Simulation summary

slab of orthorhombic Hf₀.₅Zr₀.₅O₂ between the (001) faces of two tungsten electrodes, with a further 6.0 O atoms per square nanometre, W atom (bonded to 2 O at 2.05 to 2.07 Å and 6 W at 2.69 to 3.23 Å; bonded to the added O; in the electrode's outer plane that the polarization points towards) at interstitial O (1.9 Å into the orthorhombic Hf0.5Zr0.5O2 from the electrode's outer plane that the polarization points towards) in a stack; LAK ΔSCF on r2SCAN geometries (remark: atoms' shifts narrowly missed their lab check; one small model of the interface; the stack has a lower, rebuilt form; includes a wider rearrangement of the stack); core-level W 4f binding-energy shift (relative to the same atom without the defect) 0.40 eV